{"formula": "ScTe2", "sg": "Immm, #71", "xc": "PBEsol + SOC", "phonon energy ħω below which 50% of the resistivity ρ(77 K) arises [meV]": 10}
{"formula": "CaPd2Ge2", "sg": "I4/mmm, #139", "xc": "r2SCAN", "phonon energy ħω below which 50% of the resistivity ρ(77 K) arises [meV]": 8.2}
{"formula": "Sc3Si5", "sg": "Fdd2, #43", "xc": "r2SCAN", "phonon energy ħω below which 50% of the resistivity ρ(77 K) arises [meV]": 16}
{"formula": "Sr2NiCuSb2", "sg": "P-6m2", "xc": "r2SCAN", "phonon energy ħω below which 50% of the resistivity ρ(77 K) arises [meV]": 13}
{"formula": "Cu3Ag", "sg": "P4/mmm, #123", "xc": "r2SCAN", "phonon energy ħω below which 50% of the resistivity ρ(77 K) arises [meV]": 12}
{"formula": "Co2Al9", "sg": "P21/c", "xc": "r2SCAN", "phonon energy ħω below which 50% of the resistivity ρ(77 K) arises [meV]": 21}
{"formula": "Sc4Bi3Se", "sg": "Cmmm, #65", "xc": "PBEsol + SOC", "phonon energy ħω below which 50% of the resistivity ρ(77 K) arises [meV]": 14}
{"formula": "TaMo3", "sg": "Immm", "xc": "r2SCAN", "phonon energy ħω below which 50% of the resistivity ρ(77 K) arises [meV]": 21}
{"formula": "YNiGa4", "sg": "Cmcm, #63", "xc": "r2SCAN", "phonon energy ħω below which 50% of the resistivity ρ(77 K) arises [meV]": 12}
{"formula": "Y4Ru3Zn", "sg": "P4/mmm", "xc": "r2SCAN", "phonon energy ħω below which 50% of the resistivity ρ(77 K) arises [meV]": 12}
{"formula": "YScPt2Ga2", "sg": "P-3m1, #164", "xc": "r2SCAN", "phonon energy ħω below which 50% of the resistivity ρ(77 K) arises [meV]": 7.4}
{"formula": "HfGe2", "sg": "Cmcm", "xc": "r2SCAN", "phonon energy ħω below which 50% of the resistivity ρ(77 K) arises [meV]": 14}